Simulation summary

Formula	Space group	Functional	Electron density-of-states effective mass [m₀]	Effective density of states for electrons at room temperature [cm⁻³]	Energy separation to the next conduction band of the same spin [eV]	Energy of the opposite-spin conduction band minimum above the CBM [eV]	Effective hole mass [m₀]	Hole DOS effective mass [m₀]
rhombohedral K₆InF₁₂	R-3	DFT-r2SCAN	6.0	3.7e+20	0.00	4.87	26	23